First-principles data

Task: estimate the r2SCAN+rVV10 result for the (100) surface plane of Ca$_{2}$SrBaSb$_{2}$O [No. 107] (film thickness 7.2 Å).
Answer: surface energy 1.10 J/m2

Q: What does r2SCAN give for the (111) surface plane of L12 Pd$_{3}$Y (film thickness 9.4 Å)?
A: The work function is 4.03 eV.

Task: estimate the PBEsol result for Ta-site Mo in Ga$_{2}$CuTa [No. 123] (1-in-8 replacement).
Answer: substitution energy 0.57 eV

Task: estimate the rev-vdW-DF2 result for Nb2Sn2Te3S3Se2 [Cm].
Answer: density of states within about 0.4 eV of the Fermi level 0.433 states/eV per atom and energy of mixing from NbSnS3Se and NbSnTe3Se in the Pm structure 6.618 meV/atom